First-principles data

DFT-HSE06 gives a Si atom (bonded to 4 O at 1.60 to 1.80 Å; 3.3 Å from the defect's centre; 1.6 Å into the amorphous SiO2 from the interface) at an O vacancy with added H (charge +3; 0.3 Å into the amorphous InGaZnO4 from the interface) in a stack of model 2 of an amorphous SiO2 film on amorphous InGaZnO4 (remark: one small model of the interface; includes a wider rearrangement of the stack; atoms move off their sites; the passivant doesn't stay bonded at the defect) an intrinsic-atomic-orbital (IAO) charge of Si (ground state) of 1.79 e.